| Crystal | Space group | Case | Functional | Remark | Result |
|---|---|---|---|---|---|
| monoclinic HfO2 | P21/c | N on O's site, on the O site with 3 Hf neighbours at a mean 2.08 Å, net spin 1 μB at charge +6 and 0 μB at charge +5, in a metastable form at charge +5 | r²SCAN | it has rearranged away from the named sites; an unsure charge correction; one charge would lose its carrier to a band; the host also self-traps holes; such energies were too low in their lab check | vertical photoionization energy (hole release from charge +6) 1.41 eV |
| α-quartz SiO2 | P3221 | Pd on Si's site, net spin 0 μB at charge -2 and 1 μB at charge -3 | r²SCAN | a lower electronic state was found; an unsure charge correction; one charge would lose its carrier to a band; a lower state was found; such energies were too low in their lab check | vertical photoionization energy (electron release from charge -3) 2.45 eV; vertical emission energy if radiative (hole capture at charge -3) 4.15 eV |
| InGaZnO4 | P2/m | W on In's site next to interstitial H, with its cations ordered, on the In site with 6 O neighbours at a mean 2.19 Å, net spin 1 μB at charge +3 and 2 μB at charge +2 | r²SCAN | the pair isn't bound at some charges; such energies were too low in their lab check | vertical photoionization energy (electron release from charge +2) 1.03 eV; vertical emission energy if radiative (hole capture at charge +2) 0.76 eV |
| β-Si₃N₄ | P6₃/m | Se_N center, on N bonded to 3 Si at 1.73 Å on average, magnetization 0 μB per cell at charge +1 and 1 μB per cell at charge 0, not the lowest-energy form at charge +1 | DD-r²SCAN | one charge is never the lowest (negative U); such values missed their lab check | vertical photoionization energy (electron release from charge 0) 5.10 eV; vertical emission energy if radiative (hole capture at charge 0) 1.85 eV |
| β-Ga₂O₃ | C2/m | As_O center, on O bonded to 4 Ga at 2.01 Å on average, magnetization 0 μB per cell at charge +3 and 1 μB per cell at charge +2, not the lowest-energy form at charge +2 | HISS | it has rearranged away from the named sites; one charge is never the lowest (negative U); such values missed their lab check | vertical photoionization energy (electron release from charge +2) 3.32 eV |
| α-Al2O3 | R-3c | Sb on Al's site, net spin 1 μB at charge -1 and 0 μB at charge -2 | r²SCAN | such energies were too low in their lab check | vertical photoionization energy (electron release from charge -2) 2.43 eV; vertical emission energy if radiative (hole capture at charge -2) 4.72 eV |
| bixbyite In₂O₃ | Ia3̄ | Li_In center, on In bonded to 6 O at 2.19 Å on average, magnetization 1 μB per cell at charge +1 and 0 μB per cell at charge 0 | HSE | the same atoms are lower as another defect; the host also self-traps holes; such energies were too low in their lab check | vertical photoionization energy (hole release from charge +1) 1.72 eV |
| Si-I | - | Bᵢ center, net magnetization 0 μB (q = +1), 1 μB (q = 0) | DD-r²SCAN | one charge is never the lowest (negative U); such values missed their lab check | vertical photoionization energy (electron release from charge 0) 0.94 eV; vertical emission energy if radiative (hole capture at charge 0) 0.21 eV |
| monoclinic ZrO₂ | P2₁/c | Rh_Zr center, net magnetization 3 μB (q = +2), 2 μB (q = +1) | r²SCAN | the same atoms are lower as another defect; the host also self-traps holes; such energies were too low in their lab check | vertical photoionization energy (hole release from charge +2) 0.73 eV |